DFT-r2SCAN run on Zr2Fe3Si [P63/mmc], (11-22) surface finished: work function = 3.81 eV
derived from r2SCAN and from the RPA on formation and cohesion (on r2SCAN's orbitals) run on C₃O₂Zr₆ [C2/m] finished: excess of the RPA's formation energy over the functional's = 0.015 eV per atom
DFT-r2SCAN run on Hf₃O₈Si [P4̄3m] finished: density = 9.20 g/cm³, energy above competing phases = 69 meV/atom, cohesive energy = 7.43 eV/atom
r2SCAN+U run on F₇LiO₅V₄ [P1] (remark: the magnetic order is undecided) finished: largest atomic moment = 0.77 μB, magnetisation = 0.00 T, lead of parallel spins over the best other order = -1 meV per magnetic atom
DFT-r2SCAN run on Cs₂CoF₆ (cesium hexafluorocobaltate(IV)) [Fm3̄m], (110) slab, no spin finished: surface energy = 0.18 J/m²
DFT-r2SCAN run on Fe₃Si₂V [C2/m] finished: volume = 10.8 Å³ per atom
DFT-r2SCAN run on Sr6Nb7O21 [R-3] finished: net moment = 0.00 μB per atom
r2SCAN+U run on F₅K₂Mo [C2/c] finished: density = 3.18 g/cm³, energy above competing phases = -2 meV/atom
r2SCAN+rVV10 run on H₂Mg₅O₆ [R3̄m] finished: exfoliation energy = 39.9 meV/Å²
DFT-r2SCAN run on olivine-type Mg₂Se₄Si finished: volume = 23.4 Å³ per atom
DFT-r2SCAN run on Mn5C2 [C2/c] finished: net moment = 0.18 μB per atom
DFT-r2SCAN run on B₆Ca₇O₁₈Zr [R3̄] finished: density = 3.05 g/cm³, energy above competing phases = 18 meV/atom, cohesive energy = 6.53 eV/atom
r2SCAN+rVV10 run on orthorhombic SiSe2 [Ibam] finished: shear modulus = 7 GPa, Young's modulus = 18 GPa
evGW0 from r2SCAN run on SrBPO₅ (strontium borophosphate) [P3₁21] finished: least direct gap by evGW0 = 9.29 eV
DFT-r2SCAN run on ScCoAl [Cmcm] finished: energy of formation = -0.46 eV per atom
DFT-r2SCAN run on Fe₅RhTi₆ [Cmmm] finished: net moment = 0.10 μB per atom
the RPA on the spins' coupling (on r2SCAN+U's orbitals) run on LuMoO₄ [C2/c] finished: lead of parallel spins by the RPA = -4 meV per magnetic atom
r2SCAN+rVV10 run on alpha-SnO [P4/nmm] finished: energy of formation = -1.43 eV per atom [measured: formation enthalpy -285.8 kJ/mol, or -1.481 eV/atom (romarchite)]
DFT-r2SCAN run on Co₃P₄Y₂ [Cmce] (remark: the magnetic order is undecided) finished: net moment = 0.15 μB per atom
DFT-r2SCAN run on AlSn₃Zr₅(101̄0) slab [P6₃/mcm] finished: work function = 4.28 eV
DFT-r2SCAN run on P₄V₆Zr [P6̄m2] finished: volume = 13.6 Å³ per atom
r2SCAN+rVV10 run on Ho₄InSe₂ [Cmcm] finished: density = 8.48 g/cm³, energy above competing phases = 17 meV/atom, states at Fermi level = 0.61 per eV per atom
DFT-r2SCAN run on GaH₃Na [P2₁/c] finished: net moment = 0.00 μB per atom
DFT-r2SCAN run on wolframite-type magnesium molybdate(010) slab finished: surface energy = 0.58 J/m²
DFT-r2SCAN run on Pt2SnSb2Te [P21], no spin finished: volume = 23.1 Å³ per atom
DFT-r2SCAN run on rhombohedral aluminum carbide(0001) slab [R3̄m] finished: surface energy = 1.22 J/m²
DFT-r2SCAN run on In2TiO5 [Pnma] finished: energy of formation = -2.40 eV per atom
DFT-r2SCAN run on MoSi2-type Al₂Fe, no spin finished: shear modulus = 132 GPa, Young's modulus = 312 GPa
r2SCAN+U run on Ruddlesden–Popper O₇Sr₃V₂ [I4/mmm], no spin finished: energy of formation = -2.94 eV per atom
DFT-r2SCAN run on Fe₃GeNi₁₂ [P4/mmm] finished: magnetisation μ0M in r2SCAN = 1.13 T
r2SCAN+rVV10 run on TlSe-type thallium indium disulfide (remark: with spin-orbit coupling) finished: energy above competing phases = 33 meV/atom
DFT-r2SCAN run on CaRu2GeN [Cmcm], (001) surface finished: surface energy = 1.63 J/m²